DFT results

We ran r²SCAN+rVV10 on Tl3(CO3)F (P21) and found that its crystal density is 8.30 g/cc, its E_compound − E_competing phases is -2 meV atom⁻¹ and its cohesive energy of the solid is 4.43 eV atom⁻¹.

When the (001) surface of CaSc2O4 (Pnma) is calculated with G₀W₀@r²SCAN, with the vacuum from r²SCAN, the E_vac − E_CBM (G0W0, most stable face) is 1.21 eV and the G0W0 ionization potential of the most stable surface is 7.29 eV.

We ran r²SCAN+rVV10 on a (311)-oriented surface of columbite CdNb2O6 (remark: perhaps lowered by a distortion) and found that its surface energy σ is 1.16 J m⁻².

When a (111)-oriented surface of Pd5Se2 (C2/c) is calculated with r2SCAN, the surface energy σ is 0.71 J m⁻².